DFT results

We ran r2SCAN+rVV10 on the reaction O-WCl4* + BH3 → O-WHCl3* + BH2Cl (ligand swap with a co-reactant; following O-H* + WCl5 → O-WCl4* + HCl; the grafted W is bonded to one O and one OH of the surface) on SiO₂(101) surface (α-cristobalite) bearing 4.9 OH/nm² as single silanols (surface supercell of 1.63 nm²) and found that its zero-point vibrational energy (ZPVE) correction to the barrier height, measured from the adsorbed state is -0.08 eV, its zero-point energy correction to the transition-state energy relative to the separated reactants is 0.04 eV, its zero-point energy correction to the adsorption energy before reaction is 0.12 eV and its ΔZPE of reaction (separated reactants → separated products) is 0.00 eV.